Calculated properties

gaseous GeMe3(acac), name: (acetylacetonato)trimethylgermane; G0W0@ωB97X-D3(BJ)//ωB97X-D3(BJ); electron binding energy of occupied level 19, numbered downward from the highest with degenerate levels taken together 19.3 eV
gaseous Sn(acac), name: (acetylacetonato)tin; G0W0@ωB97X-D3(BJ)//ωB97X-D3(BJ) (remark: not checked against measurements); electron binding energy of occupied level 19, numbered downward from the highest with degenerate levels taken together 19.6 eV; electron binding energy of occupied level 20, numbered downward from the highest with degenerate levels taken together 22.9 eV; electron binding energy of occupied level 21, numbered downward from the highest with degenerate levels taken together 24.2 eV; electron binding energy of occupied level 22, numbered downward from the highest with degenerate levels taken together 25.0 eV; electron binding energy of occupied level 23, numbered downward from the highest with degenerate levels taken together 31.7 eV
gaseous Mo(dmae)2, name: bis(2-dimethylaminoethoxo)molybdenum; G0W0@ωB97X-D3(BJ)//ωB97X-D3(BJ) (remark: not checked against measurements; a ground state's spin is unsure); electron binding energy of occupied level 19, numbered downward from the highest with degenerate levels taken together 13.5 eV; electron binding energy of occupied level 20, numbered downward from the highest with degenerate levels taken together 14.3 eV; electron binding energy of occupied level 21, numbered downward from the highest with degenerate levels taken together 14.4 eV; electron binding energy of occupied level 22, numbered downward from the highest with degenerate levels taken together 14.9 eV; electron binding energy of occupied level 23, numbered downward from the highest with degenerate levels taken together 15.9 eV; electron binding energy of occupied level 24, numbered downward from the highest with degenerate levels taken together 16.6 eV
gaseous NiCl2(NHMe2), name: dichloro(dimethylamine)nickel; G0W0@ωB97X-D3(BJ)//ωB97X-D3(BJ) (remark: not checked against measurements); electron binding energy of occupied level 19, numbered downward from the highest with degenerate levels taken together 14.2 eV; electron binding energy of occupied level 20, numbered downward from the highest with degenerate levels taken together 14.3 eV; electron binding energy of occupied level 21, numbered downward from the highest with degenerate levels taken together 14.5 eV; electron binding energy of occupied level 22, numbered downward from the highest with degenerate levels taken together 14.5 eV; electron binding energy of occupied level 23, numbered downward from the highest with degenerate levels taken together 14.5 eV; electron binding energy of occupied level 24, numbered downward from the highest with degenerate levels taken together 14.6 eV